Computed values

Within DFT-r2SCAN, Mg₄In₅Al in P4/mmm, tetragonal is found to have a L* value of 95, a CIELAB red-green coordinate a* of -1, a CIE 1976 b* coordinate of 1 and a C*ab of 1. Within DFT-r2SCAN, Mo₃MnB₄ in Pmm2, orthorhombic is found to have a L* value of 80, a CIELAB red-green coordinate a* of -2, a CIE 1976 b* coordinate of 6 and a C*ab of 6. Within DFT-r2SCAN, AgTeF₆ in P3̄1c, trigonal is found to have a L* value of 48, a CIELAB red-green coordinate a* of 33, a CIE 1976 b* coordinate of 69 and a C*ab of 76. Within DFT-r2SCAN, V₆Ge₂P in P6̄2m, hexagonal is found to have a L* value of 80, a CIELAB red-green coordinate a* of 1, a CIE 1976 b* coordinate of 4 and a C*ab of 4. Within DFT-r2SCAN, LaNi₃Zn₂ in P6/mmm, hexagonal is found to have a L* value of 79, a CIELAB red-green coordinate a* of 4, a CIE 1976 b* coordinate of 9 and a C*ab of 10. Within r2SCAN+rVV10, BaPdAuBi2 in P21/m is found to have a L* value of 74, a CIELAB red-green coordinate a* of 2, a CIE 1976 b* coordinate of 1 and a C*ab of 2. Within DFT-r2SCAN, Sc₄GePSe₂ in P2/m, monoclinic is found to have a L* value of 68, a CIELAB red-green coordinate a* of 2, a CIE 1976 b* coordinate of 5 and a C*ab of 5. Hf₃Ni in Pm3̄n, cubic was studied in DFT-r2SCAN, where its L* value equals 84, its CIELAB red-green coordinate a* equals 1, its CIE 1976 b* coordinate equals 3 and its C*ab equals 3. PtTi₃N₂ in P6₃/mmc, hexagonal was studied in DFT-r2SCAN, where its L* value equals 79, its CIELAB red-green coordinate a* equals 2, its CIE 1976 b* coordinate equals -1 and its C*ab equals 2. CaCu₅Ga₂ in Immm, orthorhombic was studied in DFT-r2SCAN, where its L* value equals 90, its CIELAB red-green coordinate a* equals 1, its CIE 1976 b* coordinate equals 16 and its C*ab equals 16. Within DFT-r2SCAN, TaNbRuPt in Pmmm is found to have a L* value of 81, a CIELAB red-green coordinate a* of -3, a CIE 1976 b* coordinate of -2 and a C*ab of 3. Y₃Zn₄Ge₄ in Immm, orthorhombic was studied in DFT-r2SCAN, where its L* value equals 75, its CIELAB red-green coordinate a* equals 2, its CIE 1976 b* coordinate equals 0.00 and its C*ab equals 2.